DFT results

Tl2SnGeTe4 in I-42m by r2SCAN meta-GGA -> heat of formation -0.23 eV atom⁻¹
Y8Si in P-1 by r2SCAN meta-GGA -> ρ_calc 4.38 g/cm^3, formation energy ΔEcp relative to the most competing phases 52 meV atom⁻¹, atomization energy per atom 4.36 eV atom⁻¹, density of states at the Fermi energy 0.71 per eV per atom
Cu5MgO8 in P-1 by r2SCAN meta-GGA -> bulk elastic modulus 113 GPa
Cd3InCr8AsS15 (010) in Pm by r2SCAN meta-GGA (remark: may be polar) -> E_surf 0.91 J m⁻²
Mg3GaN3 in Cc by AFQMC on cohesion (with the RPA's size correction) -> cohesive energy from auxiliary-field quantum Monte Carlo 3.86 eV atom⁻¹, correlation fraction of the cohesive energy (E_coh^corr/E_coh) 46 %
BaTi5Al3 in P4/mmm by r2SCAN meta-GGA (remark: the magnetic order is undecided) -> net magnetization 0.00 Bohr magnetons per atom
Mn2P in P4/nmm by r2SCAN meta-GGA -> bulk elastic modulus 123 GPa
CsMn4AsS3 in Cmcm, double counting: following, kelvin: 600 by PBEsol+DMFT at 600 K -> relative DMFT spectral weight of the magnetic ions at the poorer gap edge (taken as 0 for no gap or a gap set by a wide band) 29 %
Cu2ZnO2 in P2_12_12_1 by HSE06 hybrid DFT -> computed band gap 2.13 eV
Fe2Au5As3 in P2_1 by r2SCAN+rVV10 -> net magnetization 0.00 Bohr magnetons per atom
Dy2Mn3Co7 in P-3m1 by r2SCAN meta-GGA (remark: 4f moments left out) -> net magnetization 1.84 Bohr magnetons per atom
Na2HfF6 in P-31m by r2SCAN meta-GGA -> V/N 13.7 Å^3/atom